Relaxed structures from a DFT study of Nb on Ta's site at the 1/2⟨111⟩ 71° mixed dislocation in Ta (Im-3m)

They can include metastable forms and reference structures, such as a clean host or a free molecule. Learned potentials proposed many of the starting structures, and made any amorphous part.

The defect in the dipole's cell (NbTa413), relaxed in PBEsol with the first 225 atoms held:
414
Lattice="30.8487 0 -0.4737 1.2608 27.9065 0.4453 0 0 8.5265" pbc="T T T"
Ta 18.21 3.347 -0.18
Ta 26.488 3.178 -0.105
Ta 22.396 5.496 -0.124
Ta 30.56 5.538 -0.113
Ta 26.447 7.771 -0.126
Ta 18.468 7.927 -0.065
Ta 22.48 10.155 -0.084
Ta 14.782 10.532 0.032
Ta 18.66 12.712 -0.027
Ta 14.874 15.332 0.028
Ta 7.152 10.682 0.148
Ta 10.999 13.112 0.087
Ta 3.541 8.005 0.234
Ta 10.897 8.396 0.165
Ta 19.362 26.751 0.205
Ta 4.018 3.467 0.433
Ta 8.194 5.916 0.442
Ta 8.321 1.388 0.553
Ta 16.731 1.161 0.71
Ta 12.544 3.618 0.685
Ta 20.988 3.244 0.791
Ta 25.112 5.465 0.83
Ta 16.938 5.655 0.817
Ta 29.119 7.811 0.797
Ta 29.246 3.231 0.864
Ta 21.11 7.844 0.857
Ta 17.312 10.373 0.935
Ta 17.432 15.199 0.94
Ta 13.34 8.198 1.018
Ta 13.573 13.009 0.996
Ta 13.613 17.757 0.997
Ta 17.624 19.985 0.979
Ta 13.698 22.417 1.038
Ta 9.606 24.735 1.019
Ta 6.077 8.172 1.098
Ta 9.707 10.812 1.052
Ta 9.69 15.467 1.05
Ta 17.883 24.565 1.094
Ta 13.751 26.983 1.077
Ta 2.459 5.63 1.303
Ta 6.875 3.611 1.431
Ta 11.108 1.388 1.567
Ta 19.551 1.027 1.691
Ta 15.388 3.482 1.689
Ta 11.217 5.923 1.664
Ta 23.741 3.183 1.763
Ta 27.831 5.48 1.782
Ta 19.676 5.563 1.765
Ta 23.771 7.785 1.788
Ta 19.88 10.25 1.843
Ta 15.867 8.04 1.885
Ta 8.526 8.387 1.937
Ta 16.119 12.861 1.906
Ta 16.213 17.662 1.913
Ta 8.203 26.988 1.936
Ta 12.26 10.707 1.957
Ta 8.401 13.1 2.016
Ta 12.291 15.434 1.957
Ta 12.322 20.127 1.968
Ta 16.417 22.349 1.992
Ta 12.353 24.729 1.994
Ta 16.543 26.885 2.065
Ta 0.925 7.888 2.187
Ta 1.184 3.33 2.306
Ta 5.258 5.752 2.266
Ta 5.515 1.293 2.397
Ta 9.711 3.66 2.478
Ta 13.907 1.295 2.568
Ta 26.488 3.178 2.737
Ta 18.21 3.347 2.662
Ta 22.396 5.496 2.718
Ta 30.56 5.538 2.73
Ta 14.147 5.773 2.69
Ta 26.447 7.771 2.716
Ta 18.468 7.927 2.778
Ta 22.48 10.155 2.758
Ta 18.66 12.712 2.816
Ta 18.779 17.539 2.821
Ta 14.782 10.532 2.874
Ta 10.998 13.112 2.929
Ta 14.874 15.332 2.871
Ta 10.988 17.809 2.925
Ta 14.983 20.069 2.899
Ta 10.982 22.448 2.926
Ta 10.978 27.022 2.926
Ta 10.897 8.396 3.007
Ta 7.152 10.682 2.99
Ta 15.106 24.668 2.965
Ta 19.362 26.751 3.047
Ta 3.541 8.005 3.076
Ta 4.018 3.467 3.275
Ta 8.194 5.916 3.284
Ta 8.321 1.388 3.396
Ta 12.544 3.618 3.527
Ta 16.731 1.161 3.552
Ta 20.988 3.244 3.633
Ta 29.119 7.81 3.639
Ta 29.246 3.231 3.706
Ta 25.112 5.465 3.672
Ta 16.938 5.655 3.659
Ta 21.11 7.844 3.699
Ta 17.312 10.373 3.777
Ta 13.573 13.009 3.838
Ta 17.432 15.2 3.783
Ta 13.613 17.757 3.839
Ta 17.624 19.985 3.821
Ta 6.078 8.172 3.94
Ta 13.341 8.199 3.86
Ta 9.707 10.812 3.894
Ta 9.69 15.466 3.893
Ta 13.698 22.417 3.88
Ta 17.883 24.565 3.937
Ta 9.606 24.735 3.861
Ta 13.751 26.983 3.919
Ta 2.459 5.63 4.145
Ta 6.875 3.611 4.273
Ta 11.108 1.388 4.409
Ta 19.551 1.027 4.533
Ta 15.388 3.482 4.531
Ta 11.216 5.923 4.506
Ta 23.74 3.183 4.605
Ta 27.831 5.48 4.624
Ta 19.676 5.563 4.607
Ta 23.771 7.785 4.63
Ta 15.867 8.04 4.727
Ta 19.88 10.25 4.685
Ta 16.119 12.861 4.748
Ta 8.527 8.387 4.779
Ta 12.26 10.707 4.799
Ta 12.291 15.434 4.799
Ta 16.213 17.662 4.755
Ta 12.322 20.127 4.81
Ta 16.417 22.349 4.834
Ta 12.353 24.729 4.836
Ta 8.203 26.988 4.778
Ta 8.401 13.1 4.858
Ta 16.543 26.885 4.907
Ta 0.925 7.888 5.029
Ta 1.184 3.33 5.148
Ta 5.258 5.752 5.108
Ta 5.515 1.293 5.239
Ta 9.711 3.66 5.32
Ta 13.907 1.295 5.41
Ta 18.21 3.347 5.504
Ta 14.147 5.773 5.532
Ta 26.488 3.178 5.58
Ta 22.396 5.496 5.561
Ta 30.56 5.538 5.572
Ta 26.447 7.771 5.558
Ta 18.468 7.927 5.62
Ta 22.48 10.155 5.601
Ta 14.782 10.532 5.716
Ta 18.66 12.712 5.658
Ta 14.874 15.332 5.713
Ta 18.779 17.539 5.664
Ta 14.984 20.069 5.741
Ta 10.897 8.396 5.849
Ta 7.152 10.682 5.833
Ta 10.999 13.113 5.771
Ta 10.988 17.809 5.767
Ta 10.982 22.448 5.768
Ta 15.106 24.668 5.807
Ta 10.978 27.022 5.768
Ta 3.541 8.005 5.918
Ta 19.362 26.751 5.889
Ta 4.018 3.467 6.117
Ta 8.194 5.916 6.127
Ta 8.321 1.388 6.238
Ta 16.731 1.161 6.394
Ta 12.544 3.618 6.369
Ta 20.988 3.244 6.476
Ta 29.246 3.231 6.548
Ta 25.112 5.465 6.514
Ta 16.938 5.655 6.501
Ta 21.11 7.843 6.541
Ta 29.119 7.811 6.482
Ta 17.312 10.373 6.619
Ta 17.432 15.199 6.625
Ta 13.341 8.198 6.702
Ta 9.707 10.812 6.736
Ta 13.573 13.009 6.68
Ta 9.69 15.467 6.735
Ta 13.613 17.757 6.681
Ta 17.624 19.985 6.663
Ta 13.698 22.417 6.722
Ta 9.606 24.735 6.703
Ta 6.077 8.172 6.782
Ta 17.883 24.565 6.779
Ta 13.751 26.983 6.761
Ta 2.459 5.63 6.987
Ta 6.875 3.611 7.115
Ta 11.108 1.388 7.251
Ta 11.217 5.923 7.347
Ta 19.551 1.027 7.376
Ta 23.741 3.183 7.447
Ta 15.388 3.482 7.373
Ta 19.676 5.563 7.45
Ta 27.831 5.48 7.467
Ta 23.771 7.785 7.473
Ta 19.88 10.25 7.527
Ta 15.867 8.04 7.57
Ta 8.527 8.387 7.621
Ta 12.26 10.707 7.641
Ta 16.119 12.861 7.591
Ta 12.291 15.434 7.642
Ta 16.213 17.662 7.598
Ta 8.203 26.988 7.62
Ta 8.401 13.1 7.7
Ta 12.322 20.127 7.653
Ta 16.417 22.349 7.676
Ta 12.353 24.729 7.678
Ta 16.543 26.885 7.75
Ta 0.925 7.888 7.871
Ta 1.184 3.33 7.99
Ta 5.258 5.752 7.95
Ta 5.515 1.293 8.081
Ta 9.712 3.66 8.162
Ta 13.907 1.295 8.252
Ta 14.147 5.772 8.374
Ta 18.779 17.539 8.505
Ta 10.988 17.809 8.61
Ta 14.983 20.069 8.584
Ta 10.982 22.448 8.611
Ta 15.106 24.668 8.65
Ta 10.978 27.022 8.611
Ta 22.343 0.929 -0.162
Ta 30.353 10.194 -0.191
Ta 30.263 14.943 -0.199
Ta 26.402 12.446 -0.137
Ta 22.519 14.904 -0.082
Ta 30.691 1.021 -0.036
Ta 19.155 22.256 0.098
Ta 3.281 12.799 0.208
Ta 23.549 24.294 0.231
Ta 27.772 26.525 0.362
Ta 27.893 21.999 0.479
Ta 25.196 19.518 0.748
Ta 25.116 0.891 0.83
Ta 25.104 10.103 0.831
Ta 29 12.506 0.767
Ta 25.093 14.8 0.827
Ta 28.943 17.233 0.764
Ta 21.218 12.58 0.885
Ta 21.31 17.38 0.883
Ta 9.646 20.141 1.04
Ta 5.532 22.374 1.026
Ta 1.228 24.449 0.956
Ta 5.402 26.893 0.951
Ta 5.829 12.969 1.112
Ta 5.737 17.72 1.104
Ta 1.68 19.91 1.145
Ta 21.946 22.14 1.067
Ta 2.086 10.318 1.183
Ta 1.964 15.112 1.177
Ta 22.187 26.617 1.19
Ta 26.381 24.254 1.28
Ta 2.677 1.157 1.415
Ta 30.578 26.622 1.361
Ta 30.838 22.175 1.502
Ta 27.736 10.117 1.746
Ta 27.691 14.813 1.739
Ta 31.467 17.417 1.68
Ta 27.891 0.926 1.821
Ta 23.801 12.478 1.799
Ta 19.973 15.05 1.85
Ta 23.832 17.206 1.8
Ta 27.555 19.526 1.832
Ta 20.226 19.871 1.872
Ta 4.06 24.584 1.925
Ta 8.355 17.796 2.01
Ta 4.31 20.026 2.039
Ta 8.262 22.432 1.974
Ta 4.626 10.49 2.079
Ta 0.729 12.635 2.147
Ta 4.515 15.278 2.081
Ta 24.879 21.989 2.095
Ta 20.705 24.43 2.068
Ta 24.985 26.524 2.191
Ta 29.217 24.304 2.328
Ta 30.262 14.941 2.643
Ta 22.343 0.929 2.68
Ta 30.353 10.194 2.651
Ta 26.401 12.447 2.706
Ta 26.385 17.098 2.706
Ta 22.752 19.714 2.74
Ta 30.01 19.744 2.652
Ta 30.691 1.021 2.806
Ta 22.519 14.904 2.76
Ta 2.568 26.758 2.816
Ta 2.786 22.284 2.927
Ta 19.155 22.256 2.94
Ta 6.847 24.682 2.892
Ta 3.28 12.8 3.05
Ta 7.091 15.407 2.988
Ta 3.156 17.597 3.044
Ta 6.971 20.102 2.958
Ta 23.55 24.294 3.073
Ta 27.772 26.525 3.204
Ta 27.904 21.997 3.32
Ta 29 12.506 3.609
Ta 28.941 17.23 3.604
Ta 25.195 19.517 3.595
Ta 25.115 0.892 3.672
Ta 25.104 10.104 3.673
Ta 21.218 12.58 3.727
Ta 25.092 14.8 3.67
Ta 21.31 17.38 3.725
Ta 1.228 24.447 3.8
Ta 5.403 26.893 3.793
Ta 5.739 17.719 3.946
Ta 9.646 20.141 3.882
Ta 21.946 22.139 3.91
Ta 5.533 22.374 3.868
Ta 2.087 10.318 4.025
Ta 5.829 12.969 3.954
Ta 1.964 15.114 4.02
Ta 1.697 19.909 3.989
Ta 22.187 26.617 4.032
Ta 26.383 24.253 4.122
Ta 30.578 26.621 4.203
Ta 2.677 1.157 4.258
Ta 30.836 22.159 4.339
Ta 31.466 17.423 4.519
Ta 27.736 10.116 4.587
Ta 23.801 12.479 4.642
Ta 27.69 14.812 4.582
Ta 23.832 17.206 4.642
Ta 27.891 0.925 4.663
Ta 19.973 15.05 4.692
Ta 27.569 19.524 4.67
Ta 20.228 19.871 4.715
Ta 8.263 22.433 4.816
Ta 4.062 24.584 4.767
Ta 4.626 10.49 4.921
Ta 4.516 15.277 4.923
Ta 8.356 17.796 4.853
Ta 4.316 20.026 4.882
Ta 24.876 21.99 4.937
Ta 20.705 24.43 4.91
Ta 0.729 12.634 4.989
Ta 24.986 26.524 5.032
Ta 29.219 24.302 5.169
Ta 22.343 0.929 5.522
Ta 30.353 10.194 5.493
Ta 26.401 12.446 5.547
Ta 30.265 14.939 5.484
Ta 26.385 17.101 5.548
Ta 30.019 19.736 5.502
Ta 30.691 1.02 5.648
Ta 22.519 14.904 5.603
Ta 22.757 19.714 5.584
Ta 6.848 24.682 5.735
Ta 2.567 26.756 5.658
Ta 7.092 15.407 5.831
Ta 6.973 20.102 5.799
Ta 2.787 22.286 5.769
Ta 19.156 22.256 5.782
Ta 3.281 12.8 5.892
Ta 3.158 17.594 5.885
Ta 23.55 24.294 5.915
Ta 27.772 26.524 6.046
Ta 27.899 21.994 6.163
Ta 28.941 17.217 6.443
Ta 25.207 19.521 6.438
Ta 25.116 0.891 6.515
Ta 25.104 10.103 6.516
Ta 29 12.505 6.451
Ta 25.093 14.801 6.512
Ta 21.218 12.58 6.57
Ta 21.311 17.38 6.567
Ta 1.225 24.445 6.642
Ta 5.402 26.892 6.636
Ta 9.646 20.141 6.724
Ta 5.533 22.375 6.71
Ta 5.829 12.969 6.796
Ta 5.739 17.719 6.788
Ta 1.711 19.909 6.828
Ta 21.946 22.139 6.751
Ta 2.087 10.318 6.867
Ta 1.964 15.114 6.863
Ta 22.186 26.617 6.874
Ta 26.382 24.252 6.965
Ta 30.577 26.62 7.045
Ta 2.677 1.157 7.1
Ta 30.839 22.159 7.18
Ta 27.736 10.117 7.43
Ta 27.689 14.809 7.425
Ta 31.465 17.422 7.358
Ta 27.89 0.925 7.505
Ta 23.801 12.479 7.484
Ta 19.974 15.05 7.534
Ta 23.834 17.208 7.484
Ta 27.587 19.515 7.515
Ta 20.226 19.871 7.556
Ta 4.06 24.583 7.61
Ta 8.355 17.796 7.695
Ta 4.318 20.025 7.727
Ta 8.262 22.433 7.658
Ta 4.626 10.489 7.763
Ta 0.729 12.635 7.831
Ta 4.515 15.278 7.766
Ta 24.873 21.991 7.779
Ta 20.705 24.43 7.753
Ta 24.985 26.524 7.875
Ta 29.219 24.3 8.011
Nb 30.011 19.743 8.332
Ta 26.388 17.098 8.39
Ta 22.752 19.714 8.424
Ta 2.568 26.757 8.5
Ta 6.972 20.102 8.643
Ta 2.782 22.282 8.612
Ta 6.848 24.682 8.577
Ta 7.091 15.407 8.673
Ta 3.152 17.597 8.728

The defect in the dipole's cell (NbTa413), relaxed in PBEsol with the first 222 atoms held:
414
Lattice="30.8487 0 -0.4737 1.2608 27.9065 0.4453 0 0 8.5265" pbc="T T T"
Ta 18.21 3.347 -0.18
Ta 26.488 3.178 -0.105
Ta 22.396 5.496 -0.124
Ta 30.56 5.538 -0.113
Ta 26.447 7.771 -0.126
Ta 18.468 7.927 -0.065
Ta 30.692 1.021 -0.037
Ta 14.782 10.532 0.032
Ta 7.152 10.682 0.148
Ta 10.999 13.112 0.087
Ta 7.092 15.407 0.147
Ta 3.541 8.005 0.234
Ta 10.897 8.396 0.165
Ta 4.018 3.467 0.433
Ta 8.194 5.916 0.442
Ta 8.321 1.388 0.553
Ta 16.731 1.161 0.71
Ta 12.544 3.618 0.685
Ta 20.988 3.244 0.791
Ta 25.112 5.465 0.83
Ta 16.938 5.655 0.817
Ta 29.119 7.811 0.797
Ta 29.246 3.231 0.864
Ta 21.11 7.844 0.857
Ta 17.312 10.373 0.935
Ta 13.34 8.198 1.018
Ta 13.573 13.009 0.996
Ta 13.613 17.757 0.997
Ta 9.647 20.142 1.04
Ta 5.534 22.376 1.026
Ta 13.698 22.417 1.038
Ta 9.606 24.735 1.019
Ta 5.402 26.893 0.951
Ta 6.077 8.172 1.098
Ta 9.707 10.812 1.052
Ta 5.829 12.969 1.112
Ta 9.69 15.467 1.05
Ta 5.74 17.719 1.105
Ta 13.751 26.983 1.077
Ta 2.086 10.318 1.183
Ta 2.459 5.63 1.303
Ta 2.677 1.157 1.415
Ta 6.875 3.611 1.431
Ta 11.108 1.388 1.567
Ta 15.388 3.482 1.689
Ta 11.217 5.923 1.664
Ta 23.741 3.183 1.763
Ta 27.831 5.48 1.782
Ta 19.676 5.563 1.765
Ta 23.771 7.785 1.788
Ta 15.867 8.04 1.885
Ta 8.526 8.387 1.937
Ta 8.203 26.988 1.936
Ta 12.26 10.707 1.957
Ta 8.401 13.1 2.016
Ta 12.291 15.434 1.957
Ta 8.356 17.796 2.011
Ta 12.322 20.127 1.968
Ta 8.263 22.433 1.974
Ta 12.353 24.729 1.994
Ta 4.626 10.489 2.079
Ta 16.543 26.885 2.065
Ta 0.925 7.888 2.187
Ta 1.184 3.33 2.306
Ta 5.258 5.752 2.266
Ta 5.515 1.293 2.397
Ta 9.711 3.66 2.478
Ta 13.907 1.295 2.568
Ta 26.488 3.178 2.737
Ta 18.21 3.347 2.662
Ta 22.396 5.496 2.718
Ta 30.56 5.538 2.73
Ta 14.147 5.773 2.69
Ta 26.447 7.771 2.716
Ta 30.692 1.021 2.806
Ta 18.468 7.927 2.778
Ta 14.782 10.532 2.874
Ta 10.998 13.112 2.929
Ta 10.988 17.809 2.925
Ta 10.982 22.448 2.926
Ta 6.848 24.683 2.892
Ta 10.978 27.022 2.926
Ta 10.897 8.396 3.007
Ta 7.152 10.682 2.99
Ta 7.092 15.407 2.989
Ta 6.974 20.103 2.959
Ta 3.541 8.005 3.076
Ta 4.018 3.467 3.275
Ta 8.194 5.916 3.284
Ta 8.321 1.388 3.396
Ta 12.544 3.618 3.527
Ta 16.731 1.161 3.552
Ta 20.988 3.244 3.633
Ta 29.119 7.81 3.639
Ta 29.246 3.231 3.706
Ta 25.112 5.465 3.672
Ta 16.938 5.655 3.659
Ta 21.11 7.844 3.699
Ta 17.312 10.373 3.777
Ta 13.573 13.009 3.838
Ta 13.613 17.757 3.839
Ta 5.402 26.893 3.793
Ta 6.078 8.172 3.94
Ta 13.341 8.199 3.86
Ta 9.707 10.812 3.894
Ta 9.69 15.466 3.893
Ta 5.74 17.719 3.947
Ta 9.647 20.142 3.882
Ta 5.534 22.376 3.869
Ta 13.698 22.417 3.88
Ta 9.606 24.735 3.861
Ta 13.751 26.983 3.919
Ta 2.086 10.318 4.026
Ta 5.829 12.969 3.954
Ta 2.459 5.63 4.145
Ta 2.677 1.157 4.257
Ta 6.875 3.611 4.273
Ta 11.108 1.388 4.409
Ta 15.388 3.482 4.531
Ta 11.216 5.923 4.506
Ta 23.74 3.183 4.605
Ta 27.831 5.48 4.624
Ta 19.676 5.563 4.607
Ta 23.771 7.785 4.63
Ta 15.867 8.04 4.727
Ta 8.527 8.387 4.779
Ta 12.26 10.707 4.799
Ta 12.291 15.434 4.799
Ta 12.322 20.127 4.81
Ta 8.263 22.433 4.816
Ta 12.353 24.729 4.836
Ta 8.203 26.988 4.778
Ta 4.626 10.489 4.921
Ta 8.401 13.1 4.858
Ta 8.356 17.796 4.853
Ta 16.543 26.885 4.907
Ta 0.925 7.888 5.029
Ta 1.184 3.33 5.148
Ta 5.258 5.752 5.108
Ta 5.515 1.293 5.239
Ta 9.711 3.66 5.32
Ta 13.907 1.295 5.41
Ta 18.21 3.347 5.504
Ta 14.147 5.773 5.532
Ta 30.692 1.021 5.648
Ta 26.488 3.178 5.58
Ta 22.396 5.496 5.561
Ta 30.56 5.538 5.572
Ta 26.447 7.771 5.558
Ta 18.468 7.927 5.62
Ta 14.782 10.532 5.716
Ta 6.848 24.683 5.734
Ta 10.897 8.396 5.849
Ta 7.152 10.682 5.833
Ta 10.999 13.113 5.771
Ta 7.092 15.407 5.831
Ta 10.988 17.809 5.767
Ta 6.974 20.103 5.801
Ta 10.982 22.448 5.768
Ta 10.978 27.022 5.768
Ta 3.541 8.005 5.918
Ta 4.018 3.467 6.117
Ta 8.194 5.916 6.127
Ta 8.321 1.388 6.238
Ta 16.731 1.161 6.394
Ta 12.544 3.618 6.369
Ta 20.988 3.244 6.476
Ta 29.246 3.231 6.548
Ta 25.112 5.465 6.514
Ta 16.938 5.655 6.501
Ta 21.11 7.843 6.541
Ta 29.119 7.811 6.482
Ta 17.312 10.373 6.619
Ta 5.402 26.893 6.635
Ta 13.341 8.198 6.702
Ta 9.707 10.812 6.736
Ta 13.573 13.009 6.68
Ta 9.69 15.467 6.735
Ta 13.613 17.757 6.681
Ta 9.647 20.142 6.724
Ta 5.534 22.376 6.711
Ta 13.698 22.417 6.722
Ta 9.606 24.735 6.703
Ta 6.077 8.172 6.782
Ta 5.829 12.969 6.796
Ta 5.74 17.719 6.789
Ta 13.751 26.983 6.761
Ta 2.086 10.318 6.868
Ta 2.459 5.63 6.987
Ta 2.677 1.157 7.099
Ta 6.875 3.611 7.115
Ta 11.108 1.388 7.251
Ta 11.217 5.923 7.347
Ta 23.741 3.183 7.447
Ta 15.388 3.482 7.373
Ta 19.676 5.563 7.45
Ta 27.831 5.48 7.467
Ta 23.771 7.785 7.473
Ta 15.867 8.04 7.57
Ta 8.527 8.387 7.621
Ta 12.26 10.707 7.641
Ta 12.291 15.434 7.642
Ta 8.203 26.988 7.62
Ta 8.401 13.1 7.7
Ta 8.356 17.796 7.695
Ta 12.322 20.127 7.653
Ta 8.263 22.433 7.659
Ta 12.353 24.729 7.678
Ta 16.543 26.885 7.75
Ta 4.626 10.49 7.763
Ta 0.925 7.888 7.871
Ta 1.184 3.33 7.99
Ta 5.258 5.752 7.95
Ta 5.515 1.293 8.081
Ta 9.712 3.66 8.162
Ta 13.907 1.295 8.252
Ta 14.147 5.772 8.374
Ta 10.988 17.809 8.61
Ta 6.974 20.103 8.643
Ta 10.982 22.448 8.611
Ta 6.848 24.683 8.577
Ta 10.978 27.022 8.611
Ta 22.343 0.93 -0.163
Ta 30.352 10.195 -0.191
Ta 30.263 14.944 -0.199
Ta 22.48 10.155 -0.083
Ta 26.402 12.447 -0.136
Ta 22.519 14.903 -0.079
Ta 18.66 12.714 -0.025
Ta 14.874 15.332 0.029
Ta 19.157 22.256 0.099
Ta 3.28 12.8 0.208
Ta 23.548 24.296 0.231
Ta 19.362 26.751 0.204
Ta 27.772 26.525 0.36
Ta 27.895 21.996 0.465
Ta 25.116 0.891 0.83
Ta 25.105 10.103 0.832
Ta 29 12.507 0.767
Ta 25.093 14.8 0.828
Ta 28.939 17.23 0.763
Nb 25.197 19.516 0.756
Ta 21.218 12.58 0.887
Ta 17.433 15.2 0.941
Ta 21.315 17.384 0.886
Ta 17.626 19.985 0.98
Ta 1.225 24.446 0.953
Ta 21.949 22.14 1.069
Ta 17.884 24.565 1.095
Ta 1.963 15.114 1.178
Ta 1.704 19.909 1.152
Ta 22.186 26.618 1.189
Ta 26.38 24.252 1.275
Ta 30.578 26.62 1.358
Ta 30.834 22.161 1.487
Ta 19.55 1.027 1.692
Ta 27.736 10.117 1.746
Ta 27.691 14.812 1.74
Ta 31.465 17.426 1.675
Ta 27.891 0.925 1.82
Ta 19.879 10.25 1.844
Ta 23.801 12.478 1.8
Ta 23.831 17.203 1.803
Ta 27.549 19.522 1.806
Ta 16.119 12.862 1.907
Ta 19.974 15.052 1.851
Ta 16.214 17.662 1.914
Ta 20.227 19.873 1.874
Ta 4.06 24.583 1.924
Ta 4.319 20.025 2.042
Ta 16.418 22.349 1.992
Ta 0.728 12.636 2.147
Ta 4.515 15.277 2.082
Ta 24.872 21.992 2.09
Ta 20.705 24.431 2.069
Ta 24.986 26.524 2.189
Ta 29.217 24.302 2.322
Ta 30.263 14.944 2.643
Ta 22.343 0.929 2.679
Ta 30.353 10.194 2.651
Ta 26.402 12.446 2.706
Ta 26.385 17.095 2.708
Ta 30.005 19.743 2.652
Ta 22.48 10.155 2.759
Ta 18.66 12.713 2.817
Ta 22.519 14.904 2.762
Ta 18.781 17.54 2.823
Ta 22.747 19.714 2.75
Ta 2.567 26.757 2.815
Ta 14.874 15.332 2.871
Ta 14.984 20.068 2.9
Ta 2.785 22.283 2.926
Ta 19.156 22.257 2.942
Ta 3.157 17.596 3.046
Ta 15.106 24.668 2.965
Ta 19.362 26.751 3.047
Ta 3.28 12.799 3.05
Ta 23.551 24.293 3.072
Ta 27.772 26.525 3.202
Ta 27.899 21.997 3.306
Ta 29 12.506 3.609
Ta 28.941 17.231 3.605
Ta 25.188 19.508 3.6
Ta 25.116 0.891 3.672
Ta 25.105 10.103 3.674
Ta 21.218 12.581 3.729
Ta 25.093 14.797 3.672
Ta 21.309 17.38 3.729
Ta 17.433 15.2 3.783
Ta 17.625 19.985 3.823
Ta 1.225 24.446 3.796
Ta 21.944 22.142 3.912
Ta 17.883 24.565 3.937
Ta 1.963 15.114 4.02
Ta 1.7 19.909 3.993
Ta 22.187 26.616 4.031
Ta 26.381 24.252 4.118
Ta 30.578 26.62 4.201
Ta 30.834 22.16 4.329
Ta 19.551 1.027 4.533
Ta 31.466 17.424 4.517
Ta 27.736 10.117 4.588
Ta 23.801 12.477 4.643
Ta 27.691 14.813 4.583
Ta 23.831 17.203 4.644
Ta 27.565 19.525 4.648
Ta 27.891 0.925 4.662
Ta 19.879 10.251 4.686
Ta 16.119 12.862 4.749
Ta 19.973 15.051 4.694
Ta 20.228 19.873 4.719
Ta 16.213 17.662 4.756
Ta 16.417 22.349 4.834
Ta 4.06 24.583 4.766
Ta 4.515 15.278 4.924
Ta 4.317 20.025 4.884
Ta 24.873 21.988 4.932
Ta 20.703 24.431 4.911
Ta 0.728 12.636 4.989
Ta 24.986 26.524 5.031
Ta 29.217 24.301 5.164
Ta 22.343 0.929 5.522
Ta 30.352 10.195 5.494
Ta 26.402 12.446 5.548
Ta 30.264 14.943 5.485
Ta 26.386 17.102 5.549
Ta 30.013 19.741 5.496
Ta 22.48 10.155 5.602
Ta 22.519 14.904 5.605
Ta 22.757 19.715 5.591
Ta 18.66 12.713 5.659
Ta 14.874 15.332 5.713
Ta 18.782 17.54 5.666
Ta 14.985 20.068 5.742
Ta 2.567 26.757 5.657
Ta 2.785 22.283 5.768
Ta 19.155 22.256 5.784
Ta 15.106 24.668 5.808
Ta 3.28 12.8 5.893
Ta 3.158 17.595 5.888
Ta 23.549 24.294 5.914
Ta 19.362 26.751 5.889
Ta 27.772 26.525 6.044
Ta 27.896 21.998 6.15
Ta 28.943 17.228 6.447
Ta 25.201 19.515 6.44
Ta 25.116 0.891 6.514
Ta 25.105 10.103 6.516
Ta 29 12.507 6.451
Ta 25.094 14.798 6.513
Ta 21.218 12.58 6.571
Ta 17.433 15.2 6.626
Ta 21.312 17.383 6.571
Ta 1.225 24.445 6.638
Ta 17.628 19.985 6.666
Ta 1.703 19.909 6.836
Ta 21.944 22.14 6.754
Ta 17.884 24.565 6.779
Ta 1.963 15.114 6.863
Ta 22.186 26.618 6.873
Ta 26.381 24.252 6.96
Ta 30.578 26.62 7.043
Ta 30.832 22.16 7.171
Ta 19.55 1.028 7.376
Ta 27.736 10.117 7.43
Ta 27.69 14.815 7.426
Ta 31.467 17.425 7.36
Ta 27.891 0.925 7.505
Ta 19.879 10.25 7.528
Ta 23.801 12.478 7.485
Ta 19.974 15.052 7.536
Ta 23.831 17.2 7.483
Ta 27.578 19.522 7.486
Ta 16.119 12.862 7.591
Ta 16.214 17.663 7.599
Ta 20.236 19.873 7.561
Ta 4.06 24.583 7.608
Ta 4.318 20.025 7.726
Ta 16.418 22.348 7.677
Ta 0.728 12.635 7.832
Ta 4.515 15.277 7.766
Ta 24.868 22.001 7.77
Ta 20.705 24.431 7.754
Ta 24.986 26.525 7.873
Ta 29.217 24.301 8.007
Ta 30.015 19.741 8.343
Ta 26.386 17.103 8.39
Ta 22.777 19.718 8.438
Ta 18.784 17.541 8.508
Ta 2.567 26.757 8.499
Ta 14.984 20.068 8.584
Ta 2.785 22.283 8.61
Ta 15.106 24.668 8.65
Ta 3.157 17.595 8.73
